Simulation summary

free-standing h-BN monolayer with one B vacancy, the 3 atoms bordering it swapped for O, plus one Ni adatom was studied in RPBE on r²SCAN+rVV10 geometries (remark: not checked against measurements; an electronic state is unsure; assumes that the spin changes freely), where its ΔE‡ for passage through the sheet, relative to the landing site equals 0.94 eV.
one Pt adatom on free-standing monolayer 1H-MoS2 with two S vacancies, one per face at the closest possible separation, under 6% biaxial tensile strain was studied in r²SCAN+rVV10 (remark: not checked against measurements), where its ΔE‡ for passage through the sheet, relative to the landing site equals 0.00 eV and its through-plane migration barrier across the sheet from the deepest site equals 0.01 eV.